[r2SCAN+U] BaSrBiFeO₆ (space group F4̄3m, no. 216): net spin moment = 0.00 μ_B/atom